First-principles data

C₁₀H₁₃ClN₄O [Cc] by r2SCAN+rVV10 -> mean Bader basin volume V_Bader of C 7.5 Å³, mean Bader basin volume V_Bader of H 6.0 Å³, mean Bader basin volume V_Bader of O 16.3 Å³, mean Bader basin volume V_Bader of N 14.7 Å³, mean Bader basin volume V_Bader of Cl 29.5 Å³
yttrium palladium germanide Y₂PdGe₆ [Amm2] by r²SCAN -> avg. Bader charge (Y) 1.68 e, avg. Bader charge (Pd) -0.98 e, avg. Bader charge (Ge) -0.40 e
NaPdNp2Se4 [Cmcm] by r²SCAN -> Pd spin moment magnitude (with SOC) 0.17 Bohr magnetons, Np spin moment magnitude (with SOC) 3.38 Bohr magnetons, net spin moment with SOC 6.86 μB per formula unit
C₁₂H₄₀As₂Mn₃N₈S₈ [P-1] by r2SCAN+rVV10 -> computed smallest valence-to-conduction band separation at the same k-point 1.12 eV
ReO3-type CaHfF₆ by r2SCAN with spin–orbit coupling -> SOC-corrected r2SCAN band gap 8.24 eV
Ba₂Ca₂As₂O [I4/mmm] by r2SCAN with spin–orbit coupling -> valence-band spin-splitting energy 0.00 meV, valence-band linear Rashba/Dresselhaus spin-splitting coefficient 0.00 eV Å, spin splitting ΔCB 0.00 meV, conduction-band spin-splitting constant α 0.00 eV Å
tungsten nickel boride W₂Ni₂₁B₆ [Fm-3m] by r²SCAN -> reflectance at 450 nm 53 %, reflectance at 550 nm 56 %, reflectance at 633 nm 60 %, reflectance at 650 nm 60 %
cerium iron silicide CeFe₉Si₄ [I4/mcm] by r²SCAN -> occupation n_5d per Ce atom 2.5, band center ε_5d − EF of occupied Ce states -2.58 eV, occupation n_4f per Ce atom 1.1, band center ε_4f − EF of occupied Ce states -0.45 eV, occupation n_3d per Fe atom 6.8, band center ε_3d − EF of occupied Fe states -2.66 eV